{"compound": "InGa3Se4", "space_group": "P3m1", "system": "-1% biaxial strain in the (0001) plane", "method": "r²SCAN", "directional harmonic mean hole mass ⟨1/m_h*⟩⁻¹ [m_e]": 0.269}